Computed values

Formula, Symmetry, Case, Functional, Remark, Surface formation energy [J m⁻²]
BaSrTi2O6 (110) surface, P4/mmm, -, r2SCAN meta-GGA, -, 1.2
zircon-type ScPO4 (310) surface, I41/amd, -, r2SCAN meta-GGA, -, 0.9
MnGa4 (211) surface, Im-3m, -, r2SCAN meta-GGA, -, 1.2
LiAsSe2 (100) surface, Cc, -, r2SCAN+rVV10, may be polar, 0.3
AsTeCl, Pnma, (101) surface, r2SCAN+rVV10, -, 0.2
Ca2TiReO6 (112) surface, P21/c, -, r2SCAN meta-GGA, -, 1.5
KScIn2F6 (210) surface, Fm-3m, -, r2SCAN meta-GGA, perhaps lowered by a distortion, 0.0
ScFeC (201) surface, P42/mmc, -, r2SCAN meta-GGA, -, 1.9
C12H8N4S2 (10-2) surface, P21/c, -, r2SCAN+rVV10, -, 0.2
Ag3Mn(NO3)F6 (1-11) surface, P1, -, r2SCAN meta-GGA, may be polar, 0.3
La2CuGaO6 (10-11) surface, R32, -, r2SCAN+U, may be polar, 1.4
MgZnTe2 (110) surface, I-42d, -, r2SCAN meta-GGA, -, 0.3
λ-WFe2 (11-23) surface, -, -, r2SCAN meta-GGA, -, 3.0
TiCo2Be, R-3m, (01-12) surface, r2SCAN meta-GGA, -, 2.6
Sc3RhO6 (11-20) surface, R-3, -, r2SCAN+rVV10, may be polar, 2.0
SnGe (001) surface, C2/m, -, r2SCAN meta-GGA, -, 0.9
NiPo, P4/nmm, "(001) surface, no spin", r2SCAN+rVV10, -, 0.3
Cs4LiMgFe2(CN)12 (10-11) surface, R-3m, -, r2SCAN meta-GGA, -, 0.3
Mn5Rh4Pt (01-15) surface, R-3m, -, r2SCAN meta-GGA, -, 2.2
Mg9Sb4As2 (11-1) surface, C2/m, -, r2SCAN+rVV10, -, 0.7
K8Pb2O7(O2), P1, (101) surface, r2SCAN meta-GGA, may be polar, 0.4
L12 Fe3Ge (110) surface, -, -, r2SCAN+rVV10, -, 2.4
orthorhombic ErCoO3 (112) surface, -, spin-unpolarized, r2SCAN+rVV10, -, 2.1
Fe3IrO6, R-3, (21-31) surface, r2SCAN meta-GGA, may be polar, 1.3
FeSn2, I4/mcm, (110) surface, r2SCAN meta-GGA, -, 0.8
Li2(OH)Cl (210) surface, Pnma, -, r2SCAN meta-GGA, -, 0.3
InSn3Sb (31-1) surface, C2/m, -, r2SCAN+rVV10, perhaps lowered by a distortion, 0.7
Rb2LaF5 (001) surface, Pnma, -, r2SCAN meta-GGA, -, 0.3
MnCoRhSb, F-43m, (331) surface, r2SCAN meta-GGA, -, 1.5
Nb2W3Mo4 (01-12) surface, P-3m1, -, r2SCAN meta-GGA, -, 3.6
BaLaYHfO6 (010) surface, P21, -, r2SCAN meta-GGA, -, 1.3
HfTi2Cr3Ge3 (102) surface, Amm2, -, DFT (PBEsol), -, 2.1